First-principles data

tetragonal HfVGe (100) surface [P4/nmm, No. 129], 14.6 Å thick film
functional: vdW-DF3-opt1
electron work function: 4.33 eV